{"compound": "HfZrO4", "space_group": "Pc, monoclinic", "system": "titanium–lanthanum defect pair (Ti_Hf–La_Zr), polar orthorhombic phase, Hf and Zr in alternate (001) planes, charge -2, spin 1/2, about C1 symmetry, nucleus: Ti with 7 O at 1.92 to 2.48 Å, part of the defect and with the most spin", "method": "DD-PBE0 on HSE06 geometries", "remark": "transition-metal guests' couplings missed their lab check; the orbital term is left out, and may be large", "⁴⁷Ti anisotropic hyperfine coupling b (A∥ = a + 2b) [MHz]": 16.3}
{"compound": "AlN", "system": "zirconium–titanium defect pair (Zr_Al–Ti_Al), charge +1, spin 1/2, about Cs symmetry, nucleus: Ti with 4 N at 1.94 to 2.07 Å, part of the defect and with the most spin", "method": "r²SCAN on HSE06 geometries", "remark": "transition-metal guests' couplings missed their lab check; the orbital term is left out, and may be large; in a test radical the isotropic part was over 25% off the all-electron value", "⁴⁷Ti anisotropic hyperfine coupling b (A∥ = a + 2b) [MHz]": 12.5}
{"compound": "monoclinic Ga2O3", "system": "titanium–germanium defect pair (Ti_Ga–Ge_Ga), charge +1, spin 1/2, on the Ga site with 4 O at a mean 1.84 Å and the Ga site with 6 O at a mean 2.00 Å, about C1 symmetry, nucleus: Ti with 6 O at 1.96 to 2.13 Å, part of the defect and with the most spin", "method": "DFT-HSE06", "remark": "transition-metal guests' couplings missed their lab check; the orbital term is left out, and may be large", "⁴⁷Ti anisotropic hyperfine coupling b (A∥ = a + 2b) [MHz]": 17.6}
{"compound": "rutile TiO2", "system": "fluorine–fluorine defect pair (F_O–F_O), charge 0, spin 1, about C2 symmetry, nucleus: Ti with 6 O at 1.91 to 2.00 Å, 3.56 Å from the atom with the most spin, mean of 2 alike", "method": "DD-PBE0 on HSE06 geometries", "remark": "hardly checked against measurements for such a metal; the orbital term is left out, and may be large", "⁴⁷Ti anisotropic hyperfine coupling b (A∥ = a + 2b) [MHz]": -0.21}